First-principles data

molybdenum ditelluride (MoTe2) (No. 11), Bi dopant on a Te site (site 2 of 4), with 6.25% bismuth by rev-vdW-DF2 → electronic density of states near the Fermi level (within about 0.4 eV) 0.382 states/eV per atom
Si2CGe (No. 156), (11-20) slab, 5.3 Å thick film by optB86b-vdW → electronic density of states near the Fermi level (within about 0.2 eV) 0.532 states/eV per atom
BiSb3Se6 (No. 8), sheet, layer number N = 1 by r2SCAN+D3(BJ) → average nearest-neighbor distance ⟨d_NN⟩ 2.783 Å, thickness between the outermost atoms 6.950 Å, unit cell dimension a 4.037 Å, b-axis lattice constant 7.031 Å
Lu4AlNbO10 (No. 9), neutral missing O atom (site 4 of 10), 32-atom supercell, elemental reference states by r2SCAN meta-GGA → E_form 6.49 eV
Li5TaO5 (No. 12), neutral Ta antisite on the Li site (site 2 of 3), supercell size: 33 atoms by r2SCAN meta-GGA → calculated widest gap in the density of states around E_F 2.826 eV, calculated energy gap between occupied and unoccupied states 0.785 eV
PtFeCoNi5 (No. 71) by PET-OMat-S (machine-learned potential) → incompressibility 196 GPa
Ga2S2Se (Cc) by PBE+D2 → calculated band gap E_g 1.14 eV
ordered PdTe0.5Se1.5 (No. 4) by DFT (PBEsol) → mean atomic volume 20.4 Å3/atom
Ag2NiSn (No. 129), (100) slab, 6.3 Å thick film by DFT (PBE) → work function Φ 4.49 eV
Sn3SSeTe (P3m1), neutral Se interstitial, 24-atom cell, from the pure elements by r2SCAN meta-GGA → E_form 1.87 eV
NaLiTaNbO6 (No. 146) by SevenNet-0 (machine-learned potential) → VRH shear modulus G 49.98 GPa, isotropic Young's modulus in the Voigt–Reuss–Hill (VRH) scheme 128.0 GPa, elastic modulus C11 167.9 GPa, elastic modulus C12 50.65 GPa, elastic modulus C13 62.43 GPa, elastic modulus C33 191.8 GPa
SnGeSe4 (P2/m) by PBE+D3(BJ) (remark: doubtful) → electronic density of states near the Fermi level (within about 0.2 eV) 0.137 states/eV per atom